Computed values

Compound  Case  Functional  Remark  Highest harmonic LVM wavenumber of the defect in a rigid host [cm^-1]  net charge on that N (Bader partitioning) [e]
substitutional N at the O site in a-InGaZnO with In:Ga:Zn = 2:1:1  charge -1, as a nitride ion, with N bonded to Ga at 1.87 Å, Ga at 1.92 Å, In at 2.14 Å, In at 2.31 Å  DFT (r2SCAN)  a learned potential made the glass  724  -1.60